HSE06 on r2SCAN geometries predicts that an O atom (neighbours Ga at 1.90 Å (which has 5 O), Ga at 1.94 Å (5 O), Ga at 1.98 Å (5 O), Zn at 2.15 Å (5 O); 2.46 Å from the defect) at interstitial H (charge 0; as H on metal; nearest metals Zn at 1.8 Å, Ga at 2.6 Å, Ga at 2.7 Å, Ga at 2.9 Å and Zn at 3.1 Å) in non-crystalline In–Ga–Zn oxide with [In]:[Ga]:[Zn] = 2:3:1 (remark: a learned potential made the glass; this form is never the stable one in HSE06) has a ¹⁷O a_iso of -37.1 MHz, a principal value of A(¹⁷O) with the smallest magnitude of -23.0 MHz, an intermediate-magnitude principal value of the ¹⁷O hyperfine tensor of -23.1 MHz and a ¹⁷O hyperfine tensor eigenvalue of greatest magnitude of -65.2 MHz. HSE06 on r2SCAN geometries gives an O atom (bonded to 1 In, 1 Ga and 2 Zn; 3.07 Å from the defect) at interstitial H (charge -1; as a hydroxyl; nearest metals Ga at 2.5 Å, Zn at 2.7 Å, In at 2.7 Å, Zn at 3.1 Å and In at 3.2 Å) in non-crystalline In–Ga–Zn oxide with [In]:[Ga]:[Zn] = 4:1:1 (remark: such values missed their lab check; a learned potential made the glass; it may ionize in a larger cell; metals trap two of the electrons, and in HSE06 such forms are almost never as stable as charge +1) a NQCC C_Q for ¹⁷O of 4.22 MHz. LAK on r2SCAN geometries gives Ge (Fd-3m) with Bi on 0.463% of the Ge sites (2.0×10²⁰ cm⁻³) (periodic array of neutral dopants, at the undoped r2SCAN lattice, no spin-orbit coupling, conduction band edge taken at L) (remark: not checked against measurements) a cell volume times rms matrix element of the dopant potential between conduction states separated by 1.11 Å⁻¹ and lying 0.03 eV from the band edge of 110 eV Å³. a collision-limit estimate on ωB97M-V//PBE0-D3(BJ) with Lindemann falloff predicts that the gas-phase reaction WOCl2 → WOCl + Cl (remark: not checked against measurements; a ground state's spin is unsure) has a log10 of the upper limit to the rate constant in s⁻¹ at 300 °C in 100 Pa of N2 of -27.3.